First-principles data

formula, system, theory, remark, activation barrier from the adsorbed reactant [eV]
Si₂H₆* dissociation into SiH₃SiH₂* + H* on the Ir(211) surface at an acac coverage of 1.6 nm⁻², "1.82 nm² cell, acac: acetylacetonate", rev-vdW-DF2, this method missed its lab check on clean surfaces' barriers; it may split as it lands; the layer has a lower arrangement that the search missed; the search may have missed a lower arrangement of the layer; the saddle is mainly another motion than the bond's breaking; a reactant or product has no intact minimum, 0.04
reaction Rh(EtCp)(chd)* → Rh(EtCp)* + chd* on Rh(111) precovered with 10.2 H per nm², "1.57 nm² cell, chd: 1,3-cyclohexadiene", RPBE//rev-vdW-DF2, "DFT didn't follow the whole path; the reactant is unbound in this method, so this means little", 3.67